compound; space group; case; functional; remark; heat of solution at saturation [eV]; change of volume [Å³ per solute atom]; solute moment [μB]
hexagonal WC; P-6m2; dilute Co solute; DFT-r2SCAN; it replaces W; 2.70; -3.1; 1.2